First-principles data

Formula & System & Functional & Effective coordination number around Y & Average bond length of Y [Å] & Effective coordination number around Hf & Average bond length of Hf [Å] & Effective coordination number around Zr & Average bond length of Zr [Å] \\
\hline
P21/c Hf₀.₅Zr₀.₅O₂ co-doped with 12.5% Y on the cation sublattice and 6.25% F on the anion sublattice & fully relaxed Hf₁₄Zr₁₄Y₄O₆₀F₄ supercell, one special quasi-random structure & r2SCAN+rVV10 & 6.8 & 2.251 & 6.7 & 2.130 & 6.7 & 2.140 \\